DFT results

ScMgNi₄ (F4̄3m, no. 216); r2SCAN meta-GGA; modulus of elasticity in shear 73 GPa; E-modulus 189 GPa
RhVO₄ (Cmcm, no. 63); r2SCAN meta-GGA; modulus of elasticity in shear 56 GPa; E-modulus 143 GPa
InW₂O₆ (Ima2, no. 46); r2SCAN meta-GGA; modulus of elasticity in shear 49 GPa; E-modulus 128 GPa
SrFeSi₄O₁₀ (P4/ncc, no. 130); r2SCAN+U; modulus of elasticity in shear 35 GPa; E-modulus 94 GPa
Na₂B₅C₂N₃ (C2, no. 5); r2SCAN meta-GGA; modulus of elasticity in shear 75 GPa; E-modulus 184 GPa
CoPdPt₂ (R3̄m, no. 166); r2SCAN meta-GGA; modulus of elasticity in shear 91 GPa; E-modulus 241 GPa
GeMoO₅ (P4/n, no. 85); r2SCAN+rVV10; modulus of elasticity in shear 47 GPa; E-modulus 109 GPa
Cs₁₀P₂Te₃ (Cmmm, no. 65); r2SCAN meta-GGA; modulus of elasticity in shear 5 GPa; E-modulus 14 GPa
Cs₃LaF₆ (Ia3̄, no. 206); r2SCAN+rVV10; modulus of elasticity in shear 6 GPa; E-modulus 18 GPa
MgGa₂S₄ (C2/c, no. 15); r2SCAN meta-GGA; modulus of elasticity in shear 29 GPa; E-modulus 71 GPa
Ti2Zn5Al (I4/mmm); r2SCAN meta-GGA; modulus of elasticity in shear 67 GPa; E-modulus 168 GPa
Tc₃Co (P6₃/mmc, no. 194); r2SCAN meta-GGA; modulus of elasticity in shear 158 GPa; E-modulus 403 GPa
BaLaMg₄Cu₁₈ (P6̄m2, no. 187); r2SCAN meta-GGA; modulus of elasticity in shear 41 GPa; E-modulus 107 GPa
PdTi39N40 (I4/m); r2SCAN meta-GGA; modulus of elasticity in shear 188 GPa; E-modulus 465 GPa
W₈C₇ (P6̄m2, no. 187); r2SCAN meta-GGA; modulus of elasticity in shear 207 GPa; E-modulus 524 GPa
Ba₂BiI (C2/c, no. 15); r2SCAN+rVV10; modulus of elasticity in shear 13 GPa; E-modulus 34 GPa
NbOsSi (Pnma); r2SCAN meta-GGA; modulus of elasticity in shear 115 GPa; E-modulus 301 GPa
Hf₁₆Nb₁₇Ge₁₅ (Cm, no. 8); r2SCAN meta-GGA; modulus of elasticity in shear 85 GPa; E-modulus 217 GPa
FeSi22O44(AsO4) (P1); r2SCAN meta-GGA; modulus of elasticity in shear 40 GPa; E-modulus 89 GPa
RhZr₂Te₆ (P3̄m1, no. 164); r2SCAN meta-GGA; modulus of elasticity in shear 15 GPa; E-modulus 38 GPa
Ba2InTaO6 (Fm-3m); r2SCAN meta-GGA; modulus of elasticity in shear 89 GPa; E-modulus 226 GPa
BiSnTe3 (R3m); r2SCAN+rVV10; modulus of elasticity in shear 10 GPa; E-modulus 27 GPa
SiTeO5 (C2/c); r2SCAN meta-GGA; modulus of elasticity in shear 58 GPa; E-modulus 147 GPa
K₆Li₃Al₃Sb₂As₄ (C2/c, no. 15); r2SCAN+rVV10; modulus of elasticity in shear 17 GPa; E-modulus 43 GPa
CoSb₂ (P2₁/c, no. 14); r2SCAN meta-GGA; modulus of elasticity in shear 57 GPa; E-modulus 145 GPa
BiGaSn₂O₈ (Immm, no. 71); r2SCAN meta-GGA; modulus of elasticity in shear 87 GPa; E-modulus 226 GPa
KHf₄Nb₈C₈Se₈ (P3m1, no. 156); r2SCAN meta-GGA; modulus of elasticity in shear 32 GPa; E-modulus 80 GPa
Mg8Te7S (P-43m); r2SCAN+rVV10; modulus of elasticity in shear 14 GPa; E-modulus 37 GPa
ThMo₆Se₈ (R3̄, no. 148); r2SCAN meta-GGA; modulus of elasticity in shear 50 GPa; E-modulus 126 GPa
CdZn7Se8 (F-43m); r2SCAN meta-GGA; modulus of elasticity in shear 27 GPa; E-modulus 71 GPa
Rh₃CuGa₂ (P3̄m1, no. 164); r2SCAN meta-GGA; modulus of elasticity in shear 87 GPa; E-modulus 230 GPa
GdSnTaO₆ (P2₁/c, no. 14); r2SCAN meta-GGA; modulus of elasticity in shear 75 GPa; E-modulus 194 GPa